crystal; symmetry; case; method; remark; result
tetragonal CuSc2AsS2; I-4m2; -; WC; -; formation energy -1.07 eV/atom
Cr2AlGaS6; Cm; -; optB88-vdW+U; doubtful: it includes the strain energy of another functional's geometry; energy of mixing from CrAlS3 and CrGaS3 in the Cmc21 structure -0.003 meV/atom
monoclinic Cu2CoCrO4; C2/m; under biaxial strain of -1.2% in the (001) plane; HISS; -; "largest spin moment on one atom 2.576 μB; energy relative to the unstrained cell 3.217 meV/atom; mean in-plane stress, positive in tension -4.236 GPa"
LiAlI4; I-4; -1.5% biaxial strain in the (100) plane, other dimensions held; TM; doubtful: the cell isn't fully relaxed; theoretical band gap 3.64 eV
orthorhombic Ca3Cd2; Immm; -; HISS; -; theoretical band gap 0.00 eV
tetragonal Mo2RhNi; I4/mmm; -; HSE06; -; "density of states within about 0.2 eV of the Fermi level 0.580 states/eV per atom; mean Fermi velocity 5.059 10⁵ m/s"
AgHSe; Aem2; -; AFQMC; -; cohesive energy 2.650 eV/atom
Mg2CdBN3; P63/mmc; -; SevenNet-0 (machine-learned potential); -; "elastic constant C44 20.85 GPa; Poisson's ratio (Hill average) 0.357; longitudinal speed of sound in a polycrystal 5.855 km/s; transverse speed of sound in a polycrystal 2.760 km/s; elastic Debye temperature 383.6 K"
trigonal ordered MgS0.5Te0.5; P3m1; -; PBEsol; -; "lowest optical phonon at the zone centre (negative if imaginary) 60.08 cm⁻¹; mean lattice thermal conductivity at 300 K 8.521 W/(m K); lattice thermal conductivity across the c axis at 300 K 9.382 W/(m K); lattice thermal conductivity along the c axis at 300 K 6.800 W/(m K); mean lattice thermal conductivity at 300 K with a single isotope of each element 8.826 W/(m K)"
rhombohedral Mg2In3GaO8; R-3m; -; PBEsol; -; "hole mass (harmonic mean over directions) 1.326 m_e; shear modulus (Hill average) 62.73 GPa; Young's modulus (Hill average) 164.7 GPa; elastic constant C11 238.8 GPa; elastic constant C12 106.9 GPa"
orthorhombic Al2Sn2Se3S; Fmm2; -; HISS; -; volume 25.7 Å³/atom
tetragonal TiMo2CN2; I4mm; -; PBEsol; -; theoretical band gap 0.00 eV
rhombohedral BaRh2Cu; R-3m; -; r2SCAN; doubtful; Drude plasma energy (along c) 0.636 eV
monoclinic Ta5Cr; C2/m; uniaxially strained by -2% along [001]; HSE06; -; "density of states within about 0.2 eV of the Fermi level 0.873 states/eV per atom; energy relative to the unstrained cell 4.035 meV/atom; uniaxial stress, positive in tension -3.582 GPa"
tetragonal InRh2NiC; P4/mmm; -; PBEsol; -; bulk modulus 232 GPa
VNi8; I4/mmm; -; PBEsol; -; lowest optical phonon at the zone centre (negative if imaginary) 184.7 cm⁻¹
monoclinic Na6Al2As3P; Cm; -; r2SCAN; -; "density 2.622 g/cm³; mean distance to the nearest neighbour 2.677 Å; lattice constant a 15.13 Å; lattice constant b 6.121 Å; lattice constant c 6.861 Å; β of the conventional cell 116.8 °"
monoclinic LaY3PSbBi2; Pm; -; PBEsol; -; formation energy -1.17 eV/atom
Ga3P2As; Imm2; -; HSE06; -; theoretical smallest direct gap 2.298 eV
Mg5Zr3; I4/mmm; -; r2SCAN; -; volume 22.1 Å³/atom
tetragonal TiMo7; P4/mmm; under biaxial strain of -3% in the (001) plane; EAM (force field); -; volume 15.3 Å³/atom
Ni5PdB6; Cm; -; PBEsol; -; formation energy -0.10 eV/atom
rhombohedral ordered Ba0.8Sr0.2Te; R-3m; -; PET-OMat-S (machine-learned potential); -; "elastic constant C44 23.11 GPa; Poisson's ratio (Hill average) 0.256; longitudinal speed of sound in a polycrystal 3.228 km/s; transverse speed of sound in a polycrystal 1.849 km/s; elastic Debye temperature 174.2 K"
tetragonal SrCoGa; P4/nmm; -; PBEsol; -; volume 22.0 Å³/atom